Formula	Case	Theory	Remark	Most negative segregation energy from an interstitial site in bulk CuAl$_{2}$ (negative if segregation is favoured) [eV]
interstitial O at the Σ5 (310)[001] symmetric tilt grain boundary in θ-CuAl2	area per solute atom of 0.91 nm²	PBEsol	not checked against measurements	-0.17